{"compound": "Sr3Fe2O4Cl2", "space_group": "I4/mmm", "method": "r2SCAN+U shifted to the HSE06 gap", "onset of direct absorption at 1 per μm [eV]": 3.46, "computed onset above band gap [eV]": 0.04, "onset of direct absorption at 10 per μm [eV]": 3.48, "direct absorption at 589 nm [per μm]": 0.00, "efficiency of an ideal solar cell 0.5 μm thick by direct absorption [%]": 1.4}